Simulation summary

HSE06 predicts that C substituting for O neighboring Lu substituting for Hf (C_O–Lu_Hf) in monoclinic HfO2 (charge +2, spin 1/2, on the O site with 3 Hf at a mean 2.08 Å, about C1 symmetry, nucleus: Hf with 6 O at 2.03 to 2.28 Å and 1 C at 2.50 Å, 2.5 Å from the atom with the most spin) (remark: the isotropic part lacks core polarization) has an isotropic ¹⁷⁷Hf hyperfine coupling a of 63.5 MHz and an axial ¹⁷⁷Hf hyperfine coupling b (A∥ = a + 2b) of 6.59 MHz.
r2SCAN on HSE06 geometries gives Al substituting for Si neighboring Y substituting for Hf (Al_Si–Y_Hf) in hafnon (HfSiO4) (charge -1, spin 1/2, about Cs symmetry, nucleus: Hf with 8 O at 2.09 to 2.26 Å, 2.26 Å from the atom with the most spin) (remark: the isotropic part lacks core polarization) an isotropic ¹⁷⁷Hf hyperfine coupling a of -12.7 MHz and an axial ¹⁷⁷Hf hyperfine coupling b (A∥ = a + 2b) of -0.58 MHz.
DD-PBE0 on HSE06 geometries gives C substituting for O neighboring Hf substituting for Zr (C_O–Hf_Zr) in monoclinic ZrO2 [P21/c, no. 14] (charge -1, spin 1/2, on the O site with 4 Zr at a mean 2.21 Å, about C1 symmetry, nucleus: Hf with 6 O at 2.08 to 2.25 Å and 1 C at 2.23 Å, part of the defect, 2.23 Å from the atom with the most spin) (remark: this charge is never the stable one; the isotropic part lacks core polarization) an isotropic ¹⁷⁷Hf hyperfine coupling a of -18.6 MHz and an axial ¹⁷⁷Hf hyperfine coupling b (A∥ = a + 2b) of -0.61 MHz.
DD-PBE0 on HSE06 geometries predicts that Hf on Al's site next to interstitial N in wurtzite AlN [P63mc] (charge +1, spin 1/2, about C1 symmetry, nucleus: Hf with 6 N at 2.02 to 2.68 Å, part of the defect, 2.05 Å from the atom with the most spin) (remark: the isotropic part lacks core polarization) has an isotropic ¹⁷⁷Hf hyperfine coupling a of -16.0 MHz and an axial ¹⁷⁷Hf hyperfine coupling b (A∥ = a + 2b) of 1.61 MHz.
HSE06 gives Ta substituting for Hf neighboring interstitial H (Ta_Hf–H_i) in HfZrO4 [Pc, no. 7] (polar orthorhombic phase, Hf and Zr in alternate (001) planes, charge +1, spin 1/2, about C1 symmetry, nucleus: Hf with 7 O at 2.08 to 2.21 Å and 1 H at 2.44 Å, 3.85 Å from the atom with the most spin) (remark: hardly checked against measurements for such a metal; this charge is never the stable one; the isotropic part lacks core polarization) an isotropic ¹⁷⁷Hf hyperfine coupling a of 3.77 MHz and an axial ¹⁷⁷Hf hyperfine coupling b (A∥ = a + 2b) of 0.39 MHz.
r2SCAN on HSE06 geometries predicts that Hf substituting for Y neighboring an O-site vacancy (Hf_Y–V_O) in cubic Y2O3 [Ia-3, no. 206] (charge 0, spin 1/2, on the Y site with 6 O at a mean 2.28 Å, about C1 symmetry, nucleus: Hf with 5 O at 2.06 to 2.23 Å, part of the defect, 4.1 Å from the atom with the most spin) (remark: hardly checked against measurements for such a metal; the isotropic part lacks core polarization) has an isotropic ¹⁷⁷Hf hyperfine coupling a of 52.5 MHz and an axial ¹⁷⁷Hf hyperfine coupling b (A∥ = a + 2b) of 2.11 MHz.